{"formula": "InGaZnO₄ (amorphous)", "case": "O atom (neighbours Ga at 1.86 Å (which has 5 O), Zn at 2.13 Å (5 O), In at 2.23 Å (6 O), In at 2.34 Å (6 O)), sample 6, generated by quenching, no defect introduced, smeared by 1 eV, energy axis anchored to the peak position measured for ZnO", "xc": "r²SCAN with half a core hole", "remark": "not checked against measurements; a learned potential made the glass", "O K-edge XAS peak cross-section (1st of 3 peaks) [Mb]": 1.25, "peak absorption cross section at the oxygen K edge (2nd peak out of 3) [Mb]": 0.70, "O K-edge XAS peak height (absolute cross section, 3rd of 3 peaks) [Mb]": 0.54}